First-principles data

Compound	Symmetry	Theory	Transverse sound velocity vt of the polycrystalline aggregate [km/s]	ΘD (elastic) [K]
orthorhombic Cd₆S₅Se	C222	GGA-PBEsol	1.853	212.0
monoclinic Li₂PbGeTe₃Se	Cm	GGA-PBEsol	1.385	151.8